Calculated properties

Formula & Symmetry & Case & Functional & Calculated band-gap energy [eV] \\
\hline
S₂Se₂SnTi & P3̄m1, no. 164 & - & GLLB-SC & 0.62 \\
Ag₃Al₃Co₂ & P4/mmm, no. 123 & - & DFT (PBEsol) & 0.00 \\
Ge₃SiSn₆ & Imm2, no. 44 & at a pressure of 2 GPa & r2SCAN meta-GGA & 0.00 \\
NSnY₃ & Pm3̄m, no. 221 & - & SCAN & 0.00 \\
InO₆Sc₂Ti & R3, no. 146 & at a pressure of 6 GPa & r2SCAN meta-GGA & 0.00 \\
NaBa2Sr2B3N6 & Fmmm & on the lattice of NaSr2Pb2B3N6 & DFT (PBEsol) & 2.07 \\
CaP₂SnSr & Cmc2₁, no. 36 & fixed SrCaZnP₂ cell & HSE06 hybrid DFT & 0.21 \\
As₂Ni₂Yb & I4/mmm, no. 139 & (100) biaxial strain, ε∥ = +2%, ε⊥ = 0 & DFT (PBEsol) & 0.00 \\